First-principles data

r²SCAN run on Ca4Mg3Cu2 (space group C2/m) finished: V_zz(Cu) = 3.16 ×10²¹ V/m², copper electric field gradient (EFG) asymmetry parameter = 0.48, Cu NQCC (absolute value) = 16.8 MHz, max. NQR freq. (Cu) = 8.71 MHz
r²SCAN run on magnesium hydroxyfluoride (space group Pnma) finished: V_zz(Mg) = 0.52 ×10²¹ V/m², magnesium electric field gradient (EFG) asymmetry parameter = 0.88, Mg NQCC (absolute value) = 2.52 MHz, max. NQR freq. (Mg) = 0.681 MHz, V_zz(O) = 12.4 ×10²¹ V/m², oxygen electric field gradient (EFG) asymmetry parameter = 0.05
r²SCAN run on ScHf3Ru4 (space group Pmmm) finished: V_zz(Sc) = -0.48 ×10²¹ V/m², scandium electric field gradient (EFG) asymmetry parameter = 0.24, Sc NQCC (absolute value) = 2.56 MHz, max. NQR freq. (Sc) = 0.545 MHz
r2SCAN+rVV10 run on silicon ditelluride (space group Ibam) finished: V_zz(Si) = 0.37 ×10²¹ V/m², silicon electric field gradient (EFG) asymmetry parameter = 0.83, V_zz(Te) = -55.4 ×10²¹ V/m², tellurium electric field gradient (EFG) asymmetry parameter = 0.49